K3Cu8Te2S4 (#12) | r2SCAN | states at the Fermi level 0.27 per eV per atom
ScTi2Rh3 (P4/mmm) | r2SCAN | states at the Fermi level 0.85 per eV per atom
Ca2CuAu2 (Immm) | r2SCAN | states at the Fermi level 0.39 per eV per atom
Ir2Cu3 (#166) | r2SCAN | states at the Fermi level 0.60 per eV per atom
Ce2GdPt3Pb3 (Amm2) | r2SCAN | states at the Fermi level 0.41 per eV per atom
La2ScAu4Al3 (#115) | r2SCAN | states at the Fermi level 0.60 per eV per atom
Zr4Fe3Rh (#47) | r2SCAN | states at the Fermi level 0.77 per eV per atom
Sr3In5 (#63) | r2SCAN | states at the Fermi level 0.28 per eV per atom
SrPt2Cu3 (#191) | r2SCAN | states at the Fermi level 0.32 per eV per atom
Mg2Pt3Zn4 (C2/m) | r2SCAN | states at the Fermi level 0.29 per eV per atom
Bi2Te (#141) | r2SCAN+rVV10 | states at the Fermi level 0.29 per eV per atom
LiTl4Pa3Se8 (#166) | r2SCAN+rVV10 | states at the Fermi level 0.33 per eV per atom
Mg3Zr (#129) | r2SCAN | states at the Fermi level 0.55 per eV per atom
Na2Cr2TiTe6 (C2/m) | r2SCAN+rVV10 | states at the Fermi level 0.11 per eV per atom
PrNiGe2 (#63) | r2SCAN | states at the Fermi level 0.43 per eV per atom
V6Cr5Si (#71) | r2SCAN | states at the Fermi level 0.73 per eV per atom